Calculated properties

With r2SCAN+U, we obtain for Cu2VO3 (space group P-1) a mean atomic volume of 11.0 Å^3/atom.